Al6RhNi3 (Amm2); DFT (PBEsol); bulk modulus B_0: 156 GPa